DFT results

Formula & System & Theory & Result \\
\hline
product complex of the vapor-phase ligand redistribution VCl4 + Zn(C2H5)2 → V(C2H5)Cl3 + Zn(C2H5)Cl & multiplicity: doublet & ωB97X-D3(BJ) & Zn–Cl distance (bond formed in the reaction) 2.35 angstrom; MBO(Zn–Cl) for the bond formed during the reaction 0.49 \\
first-order saddle point on the gas-phase ligand-exchange pathway from ZnCl2 + SiH(CH3)3 to ZnHCl + SiCl(CH3)3 & on the singlet potential energy surface & ωB97X-D3(BJ) & r(Zn–Cl) for the bond being broken 2.26 angstrom; Mayer bond order of the scissile zinc–chlorine bond 0.63; r(Si–H) for the bond being broken 1.79 angstrom; Mayer bond order of the scissile silicon–hydrogen bond 0.37; d(Zn–H) of the forming bond 1.62 angstrom; BO_Mayer(Zn–H) of the forming bond 0.57 \\